Simulation summary

* In8GaSn6 in R-3: r²SCAN absorption of a small sphere in water (400 to 700 nm) 5.7 μm²/μm³, absorption of a small sphere in water (700 to 1350 nm) 1.5 μm²/μm³
* Sr2Ir4AlSi3 in P-4m2: r²SCAN absorption of a small sphere in water (400 to 700 nm) 18 μm²/μm³, absorption of a small sphere in water (700 to 1350 nm) 6.0 μm²/μm³
* Ba3Ga2SnSi in Imm2: r²SCAN absorption of a small sphere in water (400 to 700 nm) 13 μm²/μm³, absorption of a small sphere in water (700 to 1350 nm) 4.7 μm²/μm³
* Rh2HfGa in I4/mmm: r²SCAN absorption of a small sphere in water (400 to 700 nm) 13 μm²/μm³, absorption of a small sphere in water (700 to 1350 nm) 3.8 μm²/μm³